Computed values

Ti2SbTe2 (R-3m), nanosheet, 2L / HSE06+D3(BJ) / calculated band gap: 0.00 eV
titanium tin oxide (Ti6Sn2O) (P-3m1), (0001) surface, film thickness 18.9 Å / SevenNet-l3i5 (machine-learned potential) / surface energy: 1.20 J/m²
intermetallic Y2Pt4InAl (P-3m1) / PET-MAD-S 1.6 (machine-learned potential) (remark: without LO-TO splitting) / highest zone-center phonon: 248 cm⁻¹
hexagonal vanadium disilicide / DFT-PBEsol / density of states within about 0.4 eV of the Fermi level: 0.475 states/eV per atom
gold gallium telluride (Au2GaTe3) (Cc), Br_{Te} defect (site 3 of 3), 1 out of 18 / DFT-r2SCAN / substitution energy: -0.53 eV
Co2FeSi (Fm-3m), Sn substituting for Si, 1 in 8 / DFT-HSE06 / substitution energy: 1.75 eV
intermetallic Ta4WRu3 (I4/mmm), V_{Ru}^{×} defect (14-fold site), 32-atom cell, chemical potentials of the pure elements / DFT-HSE06 (remark: doubtful: it includes the strain energy of another functional's geometry) / formation energy: 2.12 eV
intermetallic FeCo3Ni8 (P-31m) / MEAM (force field) / volume: 11.1 Å³ per atom
HgZn4S3Se2 (100) (Imm2), film thickness 3.9 Å / DFT-HSE06 / surface energy: 0.27 J/m²
niobium tungsten telluride (NbW3Te8), nanosheet / PET-MAD-S 1.6 (machine-learned potential) / formation energy: -0.20 eV per atom
Y6GaBi2 (P-62m), neutral Y vacancy (11-fold site), 27-atom cell / DFT-HSE06 / density of states within about 0.4 eV of the Fermi level: 0.948 states/eV per atom
In3AsSSe2 (Pmn21) / DFT-r2SCAN / electron effective mass: 0.13 electron masses
Ag3TaSSe3 (R3m), V_{S}^{×} defect, 32-atom host supercell / DFT (LDA) / calculated widest gap near the Fermi level: 1.434 eV / calculated gap between filled and empty levels: 1.434 eV
titanium boride (Ti3B4) (Immm), Br_{B} defect (3-fold site), 25% Br-doped / DFT-r2SCAN / mean distance from the doped site to its 3 nearest neighbours: 2.626 Å / change in volume per atom: 39.51 %
VCr2Pt8 (Immm) / r2SCAN+rVV10 (remark: doubtful: it includes the strain energy of another functional's geometry) / formation energy: -0.31 eV per atom
beta-molybdenum diboride, Fe_{Mo} defect, 1 out of 8 / DFT (LDA) / density of states within about 0.4 eV of the Fermi level: 0.358 states/eV per atom